Computed values

extra Ti atom in organosilicate glass (SiCOH) with CH2 as a quarter of its bridges, net charge +2, Fermi energy at midgap, cell average over ground-state sites by r²SCAN (remark: not checked against measurements; the glass is a bond-switching model) → solution energy with respect to elemental bulk Ti 2.68 eV, E_sol (ref. free Ti atom) -1.97 eV
Si2Ti (Cmcm), substitutional Re on the Si site (ReSi), most stable of the symmetry-inequivalent sites by r²SCAN (remark: not checked against measurements) → heat of solution of rhenium (references: bulk Re and bulk Si) 1.27 eV
Mo3Si (Pm-3n), Pt interstitial (Pt_i) by optB86b-vdW on r2SCAN geometries (remark: not checked against measurements; a lower, disordered structure isn't counted) → Pt defect formation energy (reference: elemental bulk Pt) 5.51 eV
Al2Cu (I4/mcm), substitutional Os on the Cu site (OsCu), Δμ_i ≤ 0 and vacancy E_f ≥ 0 as the only bounds on the rich limits, no limits from other compounds by optB86b-vdW on r2SCAN geometries (remark: not checked against measurements) → solution energy of Os under Cu-rich conditions, relative to bulk Os -0.38 eV, solution energy of Os under Al-rich conditions, relative to bulk Os -0.87 eV
extra Ge atom in organosilicate glass (SiCOH) with CH2 as a quarter of its bridges, charge 0 e, most stable site in each amorphous cell, cell-averaged by r²SCAN (remark: not checked against measurements; the glass is a bond-switching model) → solution energy with respect to elemental bulk Ge 2.06 eV, E_sol (ref. free Ge atom) -1.82 eV
Co (P63/mmc), C–vacancy complex, FM, C with 5 Co neighbors, vacancy formation energy included, C chemical potential from diamond by PBEsol on rescaled RPBE geometries (remark: not checked against measurements) → solution energy E_sol excluding zero-point energy 2.45 eV
Al3Ni2 (P-3m1), substitutional Nb on the Al site (NbAl), most stable of the symmetry-inequivalent sites by PBEsol on r2SCAN geometries (remark: not checked against measurements) → heat of solution of niobium (references: bulk Nb and bulk Al) 1.70 eV
an extra Ru atom in amorphous Sc2O3, charge -1, Fermi level at mid-gap, mean over cells' lowest sites by r²SCAN (remark: not checked against measurements; a learned potential made the glass) → solution energy with respect to elemental bulk Ru 4.66 eV, E_sol (ref. free Ru atom) -1.62 eV
Ni atom inserted into amorphous Y2O3, charge 0 e, most stable site in each amorphous cell, cell-averaged by r²SCAN (remark: not checked against measurements; a learned potential made the glass; the glass settled further in some cells) → solution energy with respect to elemental bulk Ni 1.35 eV, E_sol (ref. free Ni atom) -3.24 eV
NbSi2 (P6222), substitutional Pt on the Si site (PtSi), Δμ_i ≤ 0 and vacancy E_f ≥ 0 as the only bounds on the rich limits, no limits from other compounds by r²SCAN (remark: not checked against measurements) → solution energy of Pt under Nb-rich conditions, relative to bulk Pt 0.04 eV, solution energy of Pt under Si-rich conditions, relative to bulk Pt 0.84 eV
NTa (P-6m2), Sb interstitial (Sb_i) by PBEsol on r2SCAN geometries (remark: not checked against measurements; it pushes an atom of N off its site) → Sb defect formation energy (reference: elemental bulk Sb) 14.37 eV
IrAl (Pm-3m), W on Al's site by RPBE on r2SCAN geometries (remark: not checked against measurements; may not be converged with the cell's size) → heat of solution of tungsten (references: bulk W and bulk Al) 3.82 eV